Computed values

With PET-OMat-S (machine-learned potential), we obtain for the barium scandium copper germanide BaScCu2Ge2 [No. 164] (remark: without LO-TO splitting) a maximum zone-center phonon frequency (no LO-TO splitting) of 228 cm⁻¹.

Calculations on ordered Cd0.6Zn0.4Se0.8Te0.2 [No. 44] with Stillinger-Weber (force field) yield a B0 of 59 GPa.